- amorphous HfO2 surface with an OH density of 6.7 nm⁻², reaction [C5H7O2]* + Hf(MeCp)2Me2 → Me* + [C5H7O2]Hf(MeCp)2Me* (Hf(MeCp)2Me2 = dimethylbis(methylcyclopentadienyl)hafnium) at a full inhibitor layer of acetylacetone (enol) (bound by Hacac + OH* → C5H7O2* + H2O; 3.3 per nm²), less one molecule per cell,, 1.19 nm² supercell: rev-vdW-DF2//r²SCAN+rVV10 (remark: not checked against measurements; one patch of a glass that a learned potential made) energy of the adsorbed products relative to the separated reactants 0.46 eV